calcite-type chromium orthoborate, double counting: following, kelvin: 600 by PBEsol+DMFT at 600 K => percentage of magnetic-ion-derived states at the poorer edge of the DMFT gap Eg, reported as 0 if Eg is zero or set by a wide band 78 %
CeRhSi2 in Cmcm by r2SCAN => mass density 6.71 g cm⁻³, energy relative to competing phases 11 meV per atom, cohesion energy 5.66 eV atom⁻¹, Fermi-level density of states 1.04 per eV per atom
Fe3V3Mo2O18 in P21/m by r²SCAN+U => ΔEf -2.0 eV atom⁻¹
Nd2NiPtO6 in P21/c by r²SCAN+U (remark: 4f moments left out) => maximum atomic magnetic moment μ_max 1.66 μB, magnetization 0.00 T, energetic preference for ferromagnetism over the lowest-lying alternative ordering -2 meV per magnetic atom
YIr4B4 in P42/n by r2SCAN => V/N 13 Å³/atom
LaNiN in P42/mmc by PBE => V/N 17 Å³/atom
MnPtCl6 in Fm-3m by r2SCAN => net magnetization 0.0 μB per atom
MgVB4 in Immm, no spin by r2SCAN => mass density 3.88 g cm⁻³, cohesion energy 5.63 eV atom⁻¹, Fermi-level density of states 0.26 per eV per atom
LaTeBr in Pnma by r²SCAN+D4 => net magnetization 0.0 μB per atom
LiMnCrF6 in P2/c by PBE => mass density 2.86 g cm⁻³, energy relative to competing phases 28 meV per atom, cohesion energy 4.44 eV atom⁻¹ [expt.: LiMnCrF6 (trigonal, P321): density = 3.64 g/cm³ (pycnometry)]
LiOsWO6 in P321, compare: mixture by RPBE against the same mixture => RPBE energy relative to the mixture of competing phases 94 meV per atom
Ti5O8(SO4)2 in I222 by HSE06 => calculated smallest direct gap 5.00 eV, mass density 2.34 g cm⁻³, energy relative to competing phases 52 meV per atom